DFT results

1. BiTeS<sub>2</sub>O (P4/nmm, no. 129): r²SCAN lattice constant a 3.965 Å, lattice constant c 13.29 Å, density 6.621 g/cm³, mean distance to the nearest neighbour 2.463 Å, shortest distance between two atoms 2.344 Å
2. ZrTa<sub>3</sub>C<sub>4</sub> (C2/m, no. 12), substitutional W impurity at the Ta site (site 1 of 2), 16.7% W-doped: PBEsol density of states within about 0.4 eV of the Fermi level 0.318 states/eV per atom
3. C15 LaFe<sub>2</sub> (Fd-3m, no. 227), neutral vacancy on the Fe sublattice, supercell size: 24 atoms: optPBE-vdW density of states within about 0.4 eV of the Fermi level 1.198 states/eV per atom, spin polarisation near the Fermi level -45.56 %, net spin moment of the cell 27.39 μB, largest spin moment on one atom 2.146 μB
4. Hf2ZrTiN2 (Amm2), (010) surface, 11.2 Å film: r2SCAN+SOC density of states within about 0.2 eV of the Fermi level 0.719 states/eV per atom
5. LaCu<sub>10</sub>In (Pmmm, no. 47): r²SCAN lattice constant a 4.093 Å, lattice constant b 4.974 Å, lattice constant c 8.636 Å
6. RuCo<sub>2</sub>GeSi<sub>2</sub> (P4mm, no. 99), (110) surface, 8.1 Å thick film: HSE06 magnetic moment 0.3 μB/atom
7. L12 Ni<sub>3</sub>Sn, substitutional Ti impurity at the Sn site, 12.5% Ti-doped: HSE06 density of states within about 0.4 eV of the Fermi level 0.427 states/eV per atom
8. MnNi<sub>2</sub>Zn (Fm-3m, no. 225): r2SCAN+rVV10 density of states within about 0.4 eV of the Fermi level 0.343 states/eV per atom, spin polarisation near the Fermi level -9.21 %, largest spin moment on one atom 3.711 μB